Computed values

Mg2Zn2CdSe4Te (space group Cm), Cm order with 50% unlike pairs by hybrid DFT (HSE06) (remark: doubtful: it includes the strain energy of another functional's geometry) -> energy difference ΔE with respect to the Cm arrangement having 47% dissimilar-atom pairs -1.258 meV per atom